monoclinic SnSi5C6 (space group C2), (100) plane strained biaxially by +1.6% by GFN1-xTB (tight binding) → direction-averaged hole mass mh (harmonic mean) 0.812 m₀, energy relative to the unstrained structure 7.798 meV per atom, mean in-plane stress σ∥ (positive = tensile) 6.615 GPa
SnSi11 (space group C2) by PBE → direction-averaged hole mass mh (harmonic mean) 0.209 m₀
Mg3GeO4 (space group Cm) by LDA (remark: doubtful) → direction-averaged hole mass mh (harmonic mean) 1.949 m₀
tetragonal Li12WMoN8 (space group P-4m2) by PBEsol → direction-averaged hole mass mh (harmonic mean) 1.408 m₀
monoclinic GeSiO4 (space group C2), +1.5% axial strain in the [001] direction by r2SCAN (remark: doubtful) → direction-averaged hole mass mh (harmonic mean) 4.868 m₀
monoclinic TiSi3O8 (space group C2/m), with the lattice vectors of GeSi3O8 by vdW-DF-C09 → direction-averaged hole mass mh (harmonic mean) 1.357 m₀
monoclinic Ge2SiN4 (space group P2_1/m), +1% axial strain in the [001] direction by PBE → direction-averaged hole mass mh (harmonic mean) 1.565 m₀, energy relative to the unstrained structure 0.850 meV per atom, σ (uniaxial, tension positive) 2.342 GPa
orthorhombic Mg3Cd5Te8 (space group Amm2), ordered Amm2 structure with 54% unlike-atom pairs by LDA → direction-averaged hole mass mh (harmonic mean) 0.241 m₀